DFT results

At the r2SCAN level, Sc5Mg4Al (P4/mmm) shows a CIE 1976 lightness of 80, an a* of 0.00, a CIE 1976 b* coordinate of 0.00 and a C* of 0.00.